First-principles data

With transition-state theory on r²SCAN+rVV10, we obtain for tricarbonyl(cycloheptatriene)molybdenum adsorbed on a full inhibitor layer of 3-hexyne (bound by hexyne → C6H9* + ½ H2; 3.3 per nm²), less one molecule per cell, on pristine Mo(110) (1.54 nm² cell, gas at 10 Pa) (remark: not checked against measurements; with estimated vibrations) a lg θ_eq for molecular adsorption at 250 °C, with no reactions considered of -9.8. With optB88-vdW//r²SCAN+rVV10, we obtain for the reaction [C2F3O2]* + Ru(tmm)(CO)3 → [C2F3O2]Ru(tmm)(CO)2* + CO (Ru(tmm)(CO)3 = tricarbonyl(trimethylenemethane)ruthenium) at a full inhibitor layer of CF3COOH (bound by CF3COOH + NH2* → C2O2F3* + NH3; 3.4 per nm²), less one molecule per cell, on amorphous Si3N4 with 4.3 NH2 and 4.3 NH per nm² (1.16 nm² cell) (remark: not checked against measurements; an unconfirmed saddle; its edge-sharing tetrahedra may be unusually reactive; one patch of a glass that a learned potential made; the slab has a lower form) an E_TS − E(separated reactants) of 0.89 eV and a ΔE‡ (from the adsorbed state) of 1.81 eV. With r2SCAN, we obtain for a Ga atom (bonded to 4 O; 3.01 Å from the defect) at an O vacancy holding two H (charge +2; as one H on metal and a hydroxyl; the missing O was bonded to 2 In, 1 Ga and 1 Zn; nearest metals Ga at 1.8 Å, In at 2.2 Å, Zn at 2.5 Å, In at 2.5 Å and In at 3.6 Å) in a-InGaZnO (In:Ga:Zn = 2:3:1) (remark: not checked against measurements; a learned potential made the glass; without the cell's charged background, about 0.2 eV higher per unit of positive charge; with the core hole its sign may differ) an initial-state gallium 1s core-electron binding energy minus its mean value in the film without defects of -0.01 eV and an initial-state ΔBE(Ga 1s) vs. the same atom without the defect of 0.14 eV. Calculations on the initial intermediate in aqueous-phase Ge–O bond breaking by HCl in the Ge(OH)2F–OGe(OH)3 cluster model of GeO2 (3 further explicit waters, etchant at 1 mol/L, its parts already together, associative path; at this point: adduct) with ωB97M-V/SMD//B3LYP-D4 yield a Ge-O Wiberg bond order (bond to the leaving group) of 0.71, a central Ge atomic charge (IAO) of 1.67 e, a leaving-oxygen IAO charge of -0.93 e and a Wiberg bond order (WBO) of the new germanium–chlorine bond of 0.53. With r²SCAN-D4//ωB97X-D3(BJ), we obtain for gaseous SnHMe3 (name: hydridotrimethyltin) (remark: not checked against measurements) a vertical IP of 9.49 eV and an adiabatic ionisation potential (AIP) of 8.65 eV. Calculations on a Fe-for-Cd substitution (Fe(Cd)) in wurtzite CdS [No. 186] (with the pure elements as reservoirs) with HSE06 (remark: a hybrid suits this metal reservoir poorly; not checked against measurements) yield a formation energy for E_F in the middle of the band gap of -0.13 eV, a q minimizing the formation energy E_f(q) at E_F = E_g/2 above the VBM of 0.00 e, a defect formation energy ΔH_D,q (q = +1, E_F = E_V) of -0.87 eV and a defect formation energy ΔH_D,q (q = 0, E_F = E_V) of -0.13 eV. Calculations on an isolated Rh adatom on Rh(111) with 0.25 ML of Co substituted into the surface layer with PBEsol (remark: not checked against measurements; the program warned about an electronic state; the added element's arrangement is assumed) yield an adatom migration barrier for hopping in the most favorable direction of 0.460 eV. With B2GP-PLYP-D3(BJ)//ωB97X-D3(BJ), we obtain for dissociative electron attachment to gas-phase GeF3(OH) yielding F⁻ and GeF2(OH) (remark: not checked against measurements) a thermochemical threshold E_th(0 K) of 1.99 eV. Calculations on an O vacancy with added F near the interface of amorphous Al2O3 on amorphous InGaZn4O7 (0.4 Å into the amorphous Al2O3 from interface 2) with HISS (remark: one site in one model; not checked against measurements) yield a binding energy of F relative to a free F atom (positive if bound), charge state +1 before and after binding of 6.84 eV. With PW6B95-D3(BJ)//ωB97X-D3(BJ), we obtain for the gas-phase ligand exchange TiBr4 + Al(N(CH3)2)3 → Ti(N(CH3)2)Br3 + Al(N(CH3)2)2Br (remark: not checked against measurements) an enthalpy of reaction at 298 K of -50.8 kJ mol⁻¹. Calculations on an O atom (bonded to 3 In; to 4 In without the defect; 2.96 Å from the defect) at interstitial H (charge -1; as a hydroxyl; nearest metals Zn at 2.4 Å, Zn at 2.4 Å, In at 2.6 Å, In at 2.7 Å and In at 2.9 Å) in a-InGaZnO (In:Ga:Zn = 3:1:2) with r2SCAN (remark: not checked against measurements; a learned potential made the glass; the structure isn't a minimum in HSE06; it may ionize in a larger cell; metals trap two of the electrons, and in HSE06 such forms are almost never as stable as charge +1; includes a lasting rearrangement of the glass; without the cell's charged background, about 0.2 eV higher per unit of positive charge; with the core hole its sign may differ) yield an initial-state oxygen 1s core-electron binding energy minus its mean value in the film without defects of -0.29 eV and an initial-state ΔBE(O 1s) vs. the same atom without the defect of -0.86 eV. Calculations on perovskite SrHfO3:Sc,Nb (1 Sc_Hf + 1 Nb_Hf per 8 f.u.) (lowest arrangement found, stress-free, space group P-1, pseudocubic axes a ≤ b ≤ c, single domain at 0 K and fixed strain) with PBEsol (remark: not checked against measurements) yield a b-axis large-signal dielectric constant κ for a ±1 MV/cm field swing of 37.1, a P_ind along b at 1 MV/cm of 3.19 μC/cm² and an energy-storage density W at E = 1 MV/cm (E ∥ b) of 1.59 J/cm³. With LAK on r²SCAN geometries, we obtain for an O atom (bonded to 2 In, 1 Ga and 1 Zn; 3.81 Å from the defect) at an O vacancy holding one H (charge -1; as H on metal; the missing O was bonded to 3 In and 1 Ga; nearest metals Zn at 1.4 Å, In at 1.8 Å, In at 2.3 Å, Ga at 3.0 Å and Ga at 3.5 Å) in low-density amorphous InGaZnO4 (5.53 g/cm³) (remark: such values missed their lab check; a learned potential made the glass; metals trap two of the electrons, and in HSE06 such forms are almost never as stable as charge +1; includes a lasting rearrangement of the glass) a C_Q(¹⁷O) of -1.78 MHz. Calculations on the electron-induced heterolytic cleavage CF3OCF=CF2 → CF3OCCF2⁺ + F⁻ in the gas phase (parent molecule: perfluoro(methyl vinyl ether)) with B2GP-PLYP-D3(BJ)//ωB97X-D3(BJ) (remark: not checked against measurements) yield a thermochemical threshold E_th(0 K) of 10.75 eV. Calculations on a complex of a F-for-N substitution and an As-for-N substitution (F(N)–As(N)) in GaN (charge +2, atom: As with 4 Ga at 2.23 to 2.28 Å, part of the defect) with HSE06 ΔSCF on r²SCAN geometries (remark: such values missed their lab check) yield an As 3d core-level shift with respect to As_Ga in the +2 charge state of -4.17 eV. Calculations on a full inhibitor layer of butylsilane (bound by SiH3(nBu) → SiC4H11* + ½ H2) on pristine W(110) (1.48 nm² cell, 4.7 molecules per nm²) with r²SCAN+rVV10 (remark: a denser layer of further products may form) yield a largest opening diameter after removal of the most weakly bound molecule of 2.1 Å, a vdW surface coverage fraction of 0.98, a diameter of the largest opening between the molecules of 0.8 Å and an average adsorbate height above the surface (to the top atom of each molecule) of 7.7 Å. Calculations on a free-standing (001) film of 10 cation layers cut from rutile (P42/mnm) TiO2 (2×2 cell, with 4 H2O taken up on each face per 84 Å² cell) with r²SCAN+rVV10 (remark: this method missed its lab check) yield a surface energy σ (mean of both faces, relative to the crystal and free H2O at 0 K) of 0.47 J/m² and a ΔE per adsorbed H2O with respect to the clean film (negative when adsorption is favored) of -1.574 eV. With ωB97M-V//ωB97X-D3(BJ), we obtain for gaseous MgMeCl (name: chloro(methyl)magnesium) (remark: not checked against measurements) a vertical IP of 10.03 eV, an adiabatic ionisation potential (AIP) of 9.29 eV, an adiabatic electron affinity of 0.39 eV and a vertical detachment energy of the anion of 0.97 eV. Calculations on an O atom (bonded to 1 In and 2 Ga; 3.50 Å from the defect) at an O vacancy holding one H (charge +1; as H on metal; the missing O was bonded to 1 In, 2 Ga and 1 Zn; nearest metals Ga at 1.8 Å, Ga at 2.1 Å, In at 2.2 Å, Zn at 2.4 Å and Zn at 3.6 Å) in a-InGaZnO (In:Ga:Zn = 1:2:1) with r2SCAN (remark: not checked against measurements; a learned potential made the glass; without the cell's charged background, about 0.2 eV higher per unit of positive charge; with the core hole its sign may differ) yield an initial-state oxygen 1s core-electron binding energy minus its mean value in the film without defects of 0.50 eV and an initial-state ΔBE(O 1s) vs. the same atom without the defect of 0.17 eV. Calculations on the reaction H* + H* → H2(g) (recombinative desorption) at the two atoms of one dimer (Si-H and Si-H) on biaxially strained H-covered Si(001)-(2×1), ε = −1.5% (2.29 nm² cell) with rev-vdW-DF2//r²SCAN+rVV10 (remark: not checked against measurements) yield an overall reaction energy, products separated of 1.96 eV, an energy of reaction to the adsorbed products (desorption not included) of 1.89 eV and an energy of desorption of the gaseous product of 0.07 eV. Calculations on the reactant complex of the gas-phase protolysis MoCp(CO)2(NO) + HCOOH → Mo(HCOO)(CO)2(NO) + CpH (singlet) with ωB97X-D3(BJ) yield an entropy change from the isolated reactants at 298 K and 1 bar of -152.6 J/(mol K) and a Hirshfeld fragment charge (first reactant) of 0.04 e. With ωB97M-V/SMD//B3LYP-D4 with no outer waters, we obtain for the monoanion [AsCl2(OH)2]⁻ in water solution (seesaw, singlet) a HOMO energy of -8.920 eV, a LUMO energy level (E_LUMO, potentially a diffuse state) of 0.967 eV, a continuum-model energy of solvation of -217.3 kJ mol⁻¹ and a dipole moment relative to the centre of mass of 1.83 D. Calculations on an isolated pair of neutral Zr and La atoms (lowest electronic state found, relative to the separate atoms) with scalar-relativistic MP2 (remark: not checked against measurements) yield an interatomic potential energy U(r) at r = 1.4 Å of 50.79 eV, an interatomic potential energy U(r) at r = 1.5 Å of 32.44 eV, an interatomic potential energy U(r) at r = 1.6 Å of 20.07 eV, an interatomic potential energy U(r) at r = 2 Å of -0.238 eV, an interatomic potential energy U(r) at r = 2.2 Å of -2.288 eV and an interatomic potential energy U(r) at r = 2.4 Å of -2.511 eV. Calculations on the aqueous cleavage of the Si-N bond of Si(NH2)F2-NHSiH3 (a cluster model of silicon nitride) by HF (3 further explicit waters, etchant at 1 mol/L, associative path) with DLPNO-CCSD(T)/CBS//B3LYP-D4 plus ωB97M-V/SMD solvation (remark: this method missed its lab check; the change with temperature is unreliable; ωB97M-V's Si-N barriers are far below those from measured etch rates) yield a log10(k_Eyring/s⁻¹) per bond at 80 °C with 1 mol/L etchant of 4.2. With HSE06 on r²SCAN geometries, we obtain for an O atom (bonded to 2 In and 1 Ga; to 3 In and 1 Ga without the defect; 2.73 Å from the defect) at interstitial H (charge -1; as H on metal; nearest metals In at 1.9 Å, In at 2.0 Å, Ga at 2.6 Å, In at 2.9 Å and Ga at 3.4 Å) in amorphous oxide of In and Ga in the atomic ratio 1:1 (remark: such values missed their lab check; a learned potential made the glass; usually not the lowest form at this charge; includes a lasting rearrangement of the glass) a C_Q(¹⁷O) of -3.05 MHz. Calculations on an O vacancy with added F near the interface of amorphous Al2O3 on bixbyite In2O3(001) (5.2 Å into the amorphous Al2O3 from interface 1) with r2SCAN (remark: one site in one model; shallow levels aren't counted; includes a wider rearrangement of the stack) yield a stable net charge for E_F anywhere between E_v and E_c of bixbyite In2O3 of 1 e. With LAK on r²SCAN geometries, we obtain for a Ga atom (neighbours O at 1.77, 1.83 and 1.93 Å; H at 1.75 Å; nearest metal Ga at 3.14 Å; 1.75 Å from the defect) with the most spin in its sphere at an O vacancy holding two H (charge +1; as H2; the missing O was bonded to 1 In and 2 Ga; nearest metals Ga at 1.9 Å, Ga at 2.2 Å, In at 2.4 Å, Ga at 3.3 Å and Ga at 3.6 Å) in amorphous In-Ga oxide (In:Ga = 1:5) (remark: a learned potential made the glass; this form is never the stable one in HSE06) an atomic s spin population ρ_s in the PAW sphere of 0.072 electrons, a spin-up minus spin-down p occupancy of the atom's PAW sphere of 0.102 electrons and a local d spin magnetization in the PAW sphere of 0.014 electrons. Calculations on a complex of a B-for-Si substitution and an Al-for-Si substitution (B(Si)–Al(Si)) in α-quartz SiO2 [No. 154] (charge -1, spin 1/2, about C1 symmetry, nucleus: O with 1 B at 1.53 Å and 1 Al at 1.84 Å, with the most spin) with HSE06 (remark: HSE06, which gave the structure, may spread the hole too far) yield a site-projected net spin of p character (PAW sphere) of 0.679 electrons. Calculations on B2 PdAl [Pm-3m] (r2SCAN structure) with HSE06 yield a ρ₀λ product (constant mean free path approximation) of 8.10 ×10⁻¹⁶ Ω m². Calculations on the gas-phase ion-pair formation e⁻ + LaO(OH) → La(OH)⁺ + O⁻ + e⁻ with ωB97M-V//ωB97X-D3(BJ) (remark: not checked against measurements) yield a thermochemical threshold E_th(0 K) of 10.99 eV. Calculations on rock-salt MgO with 2 Be for Mg in 16 formula units (one quasi-random cell, (001) film at 0% biaxial strain, space group Cm, pseudocubic axes a ≤ b, single domain at 0 K and fixed strain) with PBEsol (remark: not checked against measurements; r2SCAN+rVV10 missed a lab check of how strain shifts anatase's soft mode; r2SCAN+rVV10 misses the rise in permittivity seen in real (Be,Mg)O films) yield an induced OOP polarization at 1 MV/cm (dielectrically softer sense) of 0.81 μC/cm² and an energy stored per unit volume at a through-thickness field of 1 MV/cm of the softer polarity of 0.41 J/cm³. With rev-vdW-DF2, we obtain for CH3CHCH2(a) → CH3CCH2(a) + H(a) on the Co(0001) facet a r(C···H) of the scissile bond in the transition structure of 1.64 Å, an abs(ν_imag) at the TS, rigid slab of 815 cm-1, a net Bader charge on the adsorbate in the activated complex of -0.50 e and a ZPE difference between transition state and initial state of -0.16 eV.